| formula | symmetry | case | theory | result |
|---|---|---|---|---|
| AlCo3Si5 | C2/c, No. 15 | (110) surface plane, 9.7 Å film | HSEsol | density of states within about 0.2 eV of the Fermi level 0.357 states/eV per atom |
| Fe4Pt2Pd3 | C2/m | (001) surface, 15.3 Å film | r²SCAN+rVV10 | density of states within about 0.2 eV of the Fermi level 0.668 states/eV per atom; spin polarisation near the Fermi level -65.01 %; largest spin moment on one atom 3.420 μB |
| AgAuCuIn | P3m1, No. 156 | - | r2SCAN | density of states within about 0.2 eV of the Fermi level 0.292 states/eV per atom |
| zirconium monogermanide (ZrGe) | Cmcm, No. 63 | - | r²SCAN+SOC | density of states within about 0.2 eV of the Fermi level 0.332 states/eV per atom; mean Fermi velocity 4.001 10⁵ m/s |